First-principles data

Q: What does r2SCAN meta-GGA give for a (110) film of Pt4Pd5Zn4 (about 14 Å thick (on the ordered crystal's own axes), with Au for the outermost Pt)?
A: The work function is 4.76 eV.

Q: What does r2SCAN meta-GGA give for the (11-20) surface of PtNiAgAl3 (space group P3m1) (4.3 Å film)?
A: The work function is 4.57 eV.

Q: What does SOGGA give for an Au$_5$Ag$_2$In$_3$(001) slab (space group C2/c, #15) (5.2 Å thick layer)?
A: The work function is 4.33 eV.

Task: estimate the r2SCAN+SOC result for an AuSn$_2$Sb(11$\bar{2}$0) slab (space group R$\bar{3}$m, #166) (8.4 Å thick layer).
Answer: work function 4.47 eV